HSE06 hybrid DFT run on CuTeSeCl [P21/c, no. 14] finished: calculated E_g^dir = 1.88 eV
r2SCAN+rVV10 run on SrSnSeS [Pmm2, no. 25] finished: calculated band-gap energy = 0.44 eV